We ran PBEsol on wurtzite ZnO (P63mc) (+1.5% biaxial strain in the (0001) plane, other dimensions held) and found that its mean distance to the nearest neighbour is 1.990 Å, its shortest distance from Zn to its first shell of neighbours is 1.990 Å and its longest distance from Zn to its first shell of neighbours is 1.996 Å.